Simulation summary

ωB97M-V//r2SCAN+rVV10 run on SiOCH model surface of methylated a-SiO2 (2.8 Si-CH3/nm², 1.4 OH/nm²), RuO4 adsorbed on a full inhibitor layer of butanoic acid (bound by nPrCOOH + OH* → C4H7O2* + H2O; 0.7 per nm²), in-plane cell area 1.45 nm² (remark: not checked against measurements; one patch of a glass that a learned potential made; the slab may have a lower form) finished: molecular adsorption energy (negative if bound) = -0.43 eV
transition-state theory on r2SCAN+rVV10 run on lone iridium adatom at a B step on Ir(111) whose edge has silicon in every second site (remark: this method missed its lab check on barriers; the adatom is metastable, as it's lower once it enters or rearranges the surface; the program warned about an electronic state; the added element's arrangement is assumed; the prefactor is assumed, and may be tenfold off) finished: rate per path of descending the step by exchange (25 °C) = 3.9e+06 s⁻¹, rate per path of descending the step by exchange (100 °C) = 5.9e+07 s⁻¹, rate per path of descending the step by exchange (250 °C) = 1.3e+09 s⁻¹, rate per path of descending the step by exchange (400 °C) = 7.2e+09 s⁻¹
LAK on r2SCAN geometries run on reduced-density amorphous InGaZnO4 (ρ = 4.75 g cm⁻³), O atom (bonded to 2 Ga and 1 Zn at 1.81 to 1.98 Å), quenched structure 4, no defects (remark: such values missed their lab check; a learned potential made the glass) finished: quadrupole coupling C_Q of ¹⁷O = 3.95 MHz
rev-vdW-DF2 run on Mo(cyclo[C(CHCH3)CHCHCHCHCH])(PhEt) adsorbed on Mo(110) precovered with 4.6 CN per nm², 1.75 nm² cell, PhEt: ethylbenzene (remark: this method missed its lab check on clean surfaces) finished: formation energy (against Mo(s), CH4(g) and H2(g)) = 14.55 eV
DD-PBE0 on r2SCAN geometries run on extra ruthenium atom in amorphous SiO2 with an OH content of one group per six Si atoms, ground-state site in each structural model, averaged over models (remark: not checked against measurements; the glass is a bond-switching model) finished: transition level above valence band (+3/+2) = 1.45 eV, transition level above valence band (0/-1) = 7.92 eV
r2SCAN+rVV10//rev-vdW-DF2 run on the reaction Al(CH3)3* + TiCl4* → Al(CH3)3Cl* + TiCl3* on Al-terminated Al3Ti(110) (remark: the same calculation in rev-vdW-DF2 missed its lab check; further bonds break past the saddle) finished: activation barrier from the separately adsorbed reactants = 1.46 eV
rev-vdW-DF2 run on Cl in place of one Ru atom 4.6 Å below the Ru(10-10) surface (remark: this method missed its lab check on pure metals) finished: substitution energy (Cl taken from gaseous HCl minus ½ H2, Ru returned to solid Ru) = 4.35 eV
rev-vdW-DF2 run on Zr(MeCp)2 adsorbed on Si-terminated ZrSi2(021) (axes c < a < b) finished: net Bader charge on the adsorbate = 0.65 e, work function change on adsorption (one adsorbate per 1.53 nm²) = -1.12 eV, highest harmonic wavenumber of the adsorbate = 3143 cm-1
HSE06 run on Si-doped, O-deficient polar orthorhombic Pca2_1 Hf0.5Zr0.5O2 with Si on 6.25% of cation sites and uncompensated vacancies on 1.56% of O sites, fully relaxed, one Hf15Zr15Si2O63 special quasirandom structure (SQS), single-domain, x_1 along the long axis and x_3 along P, with P referenced to fluorite (remark: not checked against measurements; the polar phase is strongly distorted) finished: piezoelectric constant e33 = -1.86 C/m², piezoelectric constant e31 = -2.42 C/m², piezoelectric constant e32 = -1.54 C/m², piezoelectric constant e15 = -0.48 C/m², piezoelectric constant e24 = 0.48 C/m²
r2SCAN-D4//ωB97X-D3(BJ) run on the gas-phase abstraction Ru(EtCp)2 + CH3 → Ru(cyclo[C(CHCH3)CHCHCHCH])(EtCp) + CH4 (remark: the same calculation in ωB97M-V missed its lab check on activation energies) finished: activation enthalpy at 298 K (from separated reactants, doublet path) = 24.4 kJ/mol
r2SCAN + harmonic transition-state theory run on missing O atom near the interface of amorphous SiO2 with amorphous InGaZnO4, atomistic model 2, 1.8 Å into the amorphous SiO2 from interface 1, total charge 0, reaction: Si-Si + HF → Si-F + H-Si (remark: one path at one site in one model; may include a change elsewhere in the stack; only H's modes are counted, with one too many at the saddle; no tunnelling; not checked against measurements) finished: kinetic isotope effect on the reverse rate, hydrogen over deuterium (at 125 °C) = 1.3, kinetic isotope effect on the reverse rate, hydrogen over deuterium (at 400 °C) = 1.1
GGA-PBEsol run on otherwise H-terminated Si(110), band of the Si-H stretch of SiH bonded to two Cl and Si (one mode per cell) at the reacting site after the step SiHCl3(g) → SiHCl2* + Cl* (at two bonded surface atoms (bare Si and bare Si)), 1.3 nm² per periodic cell (remark: not checked against measurements; the product may have lower forms) finished: infrared intensity (per cell, field normal to the surface) = 0.0 km/mol
r²SCAN run on Σ99 (771)[1-10] symmetric tilt grain boundary in fcc Ag (remark: a lower structure may exist; may depend on the cell's size) finished: shortest Ag-Ag distance = 2.70 Å
ωB97M-V//ωB97X-D3(BJ) run on gaseous OsCl, name: osmium monochloride finished: Os 6s share of the extra electron's orbital in the relaxed anion = 68 %, Os 5d share of the extra electron's orbital in the relaxed anion = 29 %, root-mean-square radius of the extra electron's orbital in the relaxed anion = 1.8 Å
HSE06 run on rutile germania (#136), vacancy–vacancy complex (v_Ge–v_O), most stable geometry for each charge state (remark: not checked against measurements) finished: transition level above valence band (-1/-2) = 1.56 eV, pressure coefficient of the transition level's height above the valence band (-1/-2) = 7 meV/GPa, pressure coefficient of the transition level's depth below the conduction band (-1/-2) = 46 meV/GPa
PBE0-D3(BJ)/SMD//B3LYP-D4 with no outer waters run on the aqueous equilibrium [WO3(OH)]⁻ + C4H6O6 ⇌ [WO2(C4H4O6)(OH)]⁻ + H2O, ligand, in any protonation state: L-tartrate (remark: not checked against measurements, and ωB97M-V/SMD's mean absolute error on binding constants is 8.1 log units) finished: log10 of the equilibrium constant at 25 °C = 5.7
r²SCAN run on the (-112) twin boundary in β-Ga2O3 (remark: not checked against measurements) finished: grain boundary energy = 0.651 J/m², excess volume per area = 0.05 Å
ωB97M-V//ωB97X-D3(BJ) run on gas-phase dissociative electron attachment e⁻ + SiMeI3 → SiMeI2⁻ + I (remark: not checked against measurements) finished: thermochemical threshold energy at 0 K = 0.33 eV
r²SCAN run on t-phase ZrO2 (space group P42/nmc) with 25 cation% Sn, cell and ions relaxed to zero stress, single Zr24Sn8O64 SQS cell (remark: the same calculation in r2SCAN+rVV10 missed its lab check; the tetragonal cell is distorted, and is tetragonal only on average) finished: energy relative to the polar Pca21 phase = 13.6 meV per formula unit
PBEsol + dilute-defect thermodynamics run on ditantalum silicide (#140), Si on the Ta site (Si_Ta) (remark: not checked against measurements) finished: effective (Arrhenius) formation energy at 300 °C (stoichiometric crystal) = 2.51 eV, effective (Arrhenius) formation energy at 300 °C (0.2 at.% excess Si) = 0.00 eV, effective (Arrhenius) formation energy at 300 °C (0.2 at.% excess Ta) = 5.81 eV
HSE06 run on rhombohedral LAO, Cu at an interstitial site (Cu_i), in the most stable geometry along its diffusion pathway (remark: rough, as the host's stress is far from linear; the supercell may bias an open shell's anisotropy; depends on the cell's size; not checked against measurements) finished: lowest principal value of the elastic dipole (positive if it expands the crystal) (charge +2, Fermi level at the valence band top) = 11.4 eV, middle principal value of the elastic dipole (positive if it expands the crystal) (charge +2, Fermi level at the valence band top) = 15.3 eV, highest principal value of the elastic dipole (positive if it expands the crystal) (charge +2, Fermi level at the valence band top) = 33.4 eV
r²SCAN run on cobalt disilicide (#225), fluorite structure, (001)[110] shear, other stress components relaxed (remark: the structure may change to another form before the highest stress; past the first instability in r2SCAN) finished: volume change (at 31.5% shear strain) = 3.4 %, volume change (at 35% shear strain) = 4.4 %, volume change (at 38.5% shear strain) = 5.6 %, volume change (at 40.2% shear strain) = 6.1 %, volume change (at 42% shear strain) = 10.7 %
rev-vdW-DF2//r2SCAN+rVV10 run on pristine Pt(111), reaction Ru(tmm)(CO)3 → Ru(tmm)(CO)2* + CO* (Ru(tmm)(CO)3 = tricarbonyl(trimethylenemethane)ruthenium) at a full inhibitor layer of bis(dimethylamino)dimethylsilane (bound by SiMe2(NMe2)2 → SiC6H17N2* + ½ H2; 1.2 per nm²), in-plane cell area 1.67 nm² (remark: not checked against measurements) finished: transition-state energy (relative to the separated reactants) = -1.60 eV, activation barrier (from the adsorbed state) = 0.02 eV, shift of the transition-state energy by the inhibitor (inhibited less uninhibited surface, each at its best site) = 1.40 eV, reaction energy (from the separated reactants to the adsorbed products) = -2.50 eV
r²SCAN run on bixbyite In2O3 (Ia-3), Al on In's site next to Si on In's site, charge +1, on the In site with 6 O at 2.18 Å and the In site with 6 O at 2.13 to 2.23 Å, atom: O with 1 Si at 1.69 Å and 2 In at 2.36 to 2.47 Å, 1.7 Å from the defect finished: Bader charge of O (ground state) = -1.49 e, change in the Bader charge of O (from the perfect crystal) = -0.20 e